First-principles data

Formula & Space group & Case & Functional & Result \\
\hline
antiperovskite BiCa₃N & Pm3̄m, cubic & - & r2SCAN & lattice thermal conductivity in its best direction at 300 K by the Boltzmann equation in r2SCAN 5.12 W/(m K) \\
orthorhombic AgCd₂InS₄ & Pmn2₁, orthorhombic & temperature: 300 & r2SCAN+rVV10 & lattice thermal conductivity in its best direction at 300 K by the Boltzmann equation in r2SCAN 1.95 W/(m K); mean lattice thermal conductivity with one isotope of each element at 300 K by the Boltzmann equation in r2SCAN 1.89 W/(m K); share of the heat-carrying phonons' scattering that is by four-phonon collisions at 300 K by the Boltzmann equation in r2SCAN 32.9 %; free path beyond which half of the heat is carried at 300 K by the Boltzmann equation in r2SCAN 40.3 nm; lattice thermal conductivity along a at 300 K by the Boltzmann equation in r2SCAN 1.80 W/(m K); lattice thermal conductivity along b at 300 K by the Boltzmann equation in r2SCAN 1.88 W/(m K) \\
stannite-type copper magnesium tin sulfide & - & - & r2SCAN+rVV10 & lattice thermal conductivity in its best direction at 300 K by the Boltzmann equation in r2SCAN 6.66 W/(m K) \\
Li4GeO4 & Cmcm & - & r2SCAN & lattice thermal conductivity in its best direction at 300 K by the Boltzmann equation in r2SCAN 12.34 W/(m K) \\
perovskite calcium titanium trioxide & Pnma, orthorhombic & - & r2SCAN & lattice thermal conductivity in its best direction at 300 K by the Boltzmann equation in r2SCAN 3.38 W/(m K) \\
rhombohedral Ba₄O₆Pd & R3̄c, rhombohedral & - & r2SCAN & lattice thermal conductivity in its best direction at 300 K by the Boltzmann equation in r2SCAN 3.25 W/(m K) \\
triclinic Hf₃O₈Sn & P1, triclinic & temperature: 300 & r2SCAN & lattice thermal conductivity in its best direction at 300 K by the Boltzmann equation in r2SCAN 7.64 W/(m K); mean lattice thermal conductivity with one isotope of each element at 300 K by the Boltzmann equation in r2SCAN 7.09 W/(m K); share of the heat-carrying phonons' scattering that is by four-phonon collisions at 300 K by the Boltzmann equation in r2SCAN 4.8 %; free path beyond which half of the heat is carried at 300 K by the Boltzmann equation in r2SCAN 45.8 nm; lattice thermal conductivity along a at 300 K by the Boltzmann equation in r2SCAN 7.61 W/(m K); lattice thermal conductivity along b at 300 K by the Boltzmann equation in r2SCAN 7.50 W/(m K) \\
orthorhombic In₂O₅Pb & Pnma, orthorhombic & temperature: 300 & r2SCAN & lattice thermal conductivity in its best direction at 300 K by the Boltzmann equation in r2SCAN 2.71 W/(m K); mean lattice thermal conductivity with one isotope of each element at 300 K by the Boltzmann equation in r2SCAN 1.93 W/(m K); share of the heat-carrying phonons' scattering that is by four-phonon collisions at 300 K by the Boltzmann equation in r2SCAN 10.0 %; free path beyond which half of the heat is carried at 300 K by the Boltzmann equation in r2SCAN 17.8 nm; lattice thermal conductivity along a at 300 K by the Boltzmann equation in r2SCAN 1.89 W/(m K); lattice thermal conductivity along b at 300 K by the Boltzmann equation in r2SCAN 2.71 W/(m K) \\
orthorhombic SiTe (silicon monotelluride) & Cmc2₁, orthorhombic & temperature: 300 & r2SCAN+rVV10 & lattice thermal conductivity in its best direction at 300 K by the Boltzmann equation in r2SCAN 13.91 W/(m K); mean lattice thermal conductivity with one isotope of each element at 300 K by the Boltzmann equation in r2SCAN 9.85 W/(m K); share of the heat-carrying phonons' scattering that is by four-phonon collisions at 300 K by the Boltzmann equation in r2SCAN 9.9 %; free path beyond which half of the heat is carried at 300 K by the Boltzmann equation in r2SCAN 26.4 nm; lattice thermal conductivity along a at 300 K by the Boltzmann equation in r2SCAN 12.73 W/(m K); lattice thermal conductivity along b at 300 K by the Boltzmann equation in r2SCAN 1.46 W/(m K) \\
hexagonal C₃IrN₃Sr₃ & P6₃/m, hexagonal & - & r2SCAN & lattice thermal conductivity in its best direction at 300 K by the Boltzmann equation in r2SCAN 3.20 W/(m K) \\
X2-yttrium oxyorthosilicate & - & - & r2SCAN & lattice thermal conductivity in its best direction at 300 K by the Boltzmann equation in r2SCAN 3.94 W/(m K) \\
2H-gallium monoarsenide & - & - & r2SCAN & lattice thermal conductivity in its best direction at 300 K by the Boltzmann equation in r2SCAN 38.52 W/(m K) \\